Calculated properties

With MACE-MPA-0 (machine-learned potential), we obtain for Mg2HfS3O (space group Cm) a formation energy of -1.76 eV per atom.
Calculations on LaSc4 (space group I4/mmm) with DFT-PBEsol yield a DOS within ~0.4 eV of EF of 1.764 states/eV per atom, a GH of 20.97 GPa, a Hill Young's modulus EH of 54.89 GPa, an elastic stiffness c11 of 85.43 GPa, an elastic stiffness c12 of 15.66 GPa and an elastic stiffness c13 of 42.88 GPa.
Calculations on ruthenium telluride (RuTe2) (space group Pa-3) with LAK yield a calculated minimum direct band gap of 0.766 eV.
With DFT-HSE06, we obtain for beryllium oxide (BeO) (space group F-43m) (at 4 GPa) a calculated minimum direct band gap of 9.748 eV. In the lab, BeO (bromellite, P63mc) at ambient pressure shows a band gap of 10.2 eV.
Calculations on LaRu2AsP (space group I4mm) with DFT-PBEsol (remark: without LO-TO splitting) yield a highest Γ-point phonon frequency of 356 cm-1.
With TM, we obtain for Mo3Rh intermetallic (space group Pm-3n) a V/N of 15.2 Å^3/atom.
With DFT (LDA), we obtain for LiIrBiAsO6 (space group R3) (remark: doubtful: the cell and its end members may not have kept one structure) an energy relative to the composition-weighted average of LiIrBi2O6 and LiIrAs2O6 in their R3 forms of -55.32 meV per atom.
With PET-MAD-S 1.6 (machine-learned potential), we obtain for Ag2ZnGeTe2Se2 (space group P1) a V/N of 27.6 Å^3/atom.
With DFT (LDA), we obtain for Fe2CrCSn (space group P4/mmm) (+3% uniaxial strain along [001]) a magnetic moment per atom of 0.83 Bohr magnetons per atom.
With LAK, we obtain for SrScPd2Al intermetallic (space group I-4m2) a V/N of 22.8 Å^3/atom.
With MACE-MPA-0 (machine-learned potential), we obtain for ZnAl2SeTe3 (space group P1) a V/N of 30.2 Å^3/atom.
Calculations on SiC (space group Imm2) with LC-ωPBE yield a calculated minimum direct band gap of 7.798 eV. When SiC (cubic, F-43m) is measured, the smallest direct gap is 6.0 eV (300 K).
With HSE12s, we obtain for HfZr5N2 (space group C2) a DOS within ~0.4 eV of EF of 0.409 states/eV per atom and an energy relative to the composition-weighted average of Hf3N and Zr3N in their P6322 forms of -0.855 meV per atom.
Calculations on strontium cobalt fluoride (SrCoF6) (space group R-3m) with DFT-HSE06 (remark: doubtful: a missing or small moment may come from starting with too little spin, or none) yield a maximum site-projected spin moment of 0.982 Bohr magnetons.
With DFT (LDA), we obtain for cesium tin gallium fluoride (CsSnGaF6) (space group P1) (-2.4% uniaxial strain along [001]) a strain energy Es of 0.390 meV per atom and a stress along the uniaxial loading direction (positive for tension) of -0.295 GPa.
Calculations on KMg4Bi3 intermetallic (space group R-3m) with DFT (LDA) yield a lowest optical phonon frequency at Γ (imaginary shown as negative) of 37.92 cm-1.
Calculations on Cs4KCuO2S (space group P4/mmm) with MACE-MPA-0+D3(BJ) (machine-learned potential) yield a V/N of 33.4 Å^3/atom.
Calculations on Ba4H4AtCl3 (space group I4mm) with SCAN+rVV10 yield a formation energy of -1.74 eV per atom.
With MACE-MPA-0 (machine-learned potential), we obtain for cobalt silicide (Co5Si) (space group Amm2) a V/N of 10.7 Å^3/atom.
Calculations on Ag3Pt4Zn intermetallic (space group I4/mmm) (on the lattice of Mg3Pt4Zn) with HSE12s yield a DOS within ~0.2 eV of EF of 0.275 states/eV per atom.
Calculations on RhNiMg2 intermetallic (space group P4/mmm) with DFT-HSE06 yield a lowest optical phonon frequency at Γ (imaginary shown as negative) of 110.3 cm-1.
Calculations on titanium arsenide (TiAs) (space group P-6m2) (-1% biaxial strain in the (0001) plane) with PBEsol+DMFT yield a maximum long-time d-shell magnetic moment in the paramagnetic phase of 0.331 Bohr magnetons, an instantaneous d-shell moment (maximum over sites) of 1.629 Bohr magnetons and a quasiparticle mass enhancement of 1.278.
With DFT-r2SCAN, we obtain for Cu3Ag intermetallic (space group P-6m2) a theoretical density of 9.461 g/cm^3, a mean nearest-neighbour distance of 2.552 angstrom, a cell parameter a of 2.660 angstrom, a c-axis lattice parameter of 8.548 angstrom and a ⟨dNN⟩ (Cu site, 12-fold coordination) of 2.627 angstrom.
With DFT-PBEsol, we obtain for strontium gallium niobium oxide (Sr2GaNbO6) (space group I4/m) (remark: without LO-TO splitting) a highest Γ-point phonon frequency of 817 cm-1.
Calculations on TaNi5 intermetallic (space group F-43m) with EAM (force field) (remark: without LO-TO splitting) yield a highest Γ-point phonon frequency of 463 cm-1.
Calculations on Sr2Zn2OSe2F2 (space group I4/mmm) with DFT-PBEsol yield a bulk modulus B of 72 GPa.
Calculations on V2MoO8 (space group Cmm2) (-1% uniaxial strain along [001]) with DFT-PBEsol yield a calculated minimum direct band gap of 1.251 eV.
Calculations on francium copper sulfide (FrCu3S2) (space group P-3m1) with DFT-PBEsol yield a lowest optical phonon frequency at Γ (imaginary shown as negative) of 50.90 cm-1, an average ε∞ of 5.354 and a direction-averaged n(0) of 2.314.
With DFT-HSE06, we obtain for Ni3Al intermetallic (space group I4/mmm) a V/N of 11.0 Å^3/atom.
With r2SCAN+rVV10, we obtain for AgCuMnSiTe4 (space group I-4) a magnetic moment per atom of 0.62 Bohr magnetons per atom.
With DD-r2SCANH, we obtain for Ga2AlBSb4 (space group I-42m) a calculated band gap of 0.98 eV.
Calculations on Mg2Zn3STe4 (space group R3m) (+1% biaxial strain in the (11-20) plane) with CAM-B3LYP yield a calculated minimum direct band gap of 4.471 eV.